First-principles data

## alpha-Al2O3 [R-3c], Na on Al's site, charge +1, C3 symmetry
HSE06 at r²SCAN's lattice results
remark: the ground state's spin is unsure
⟨d(Na–O)⟩ over 3 O neighbors of the defect Na: 2.114 Å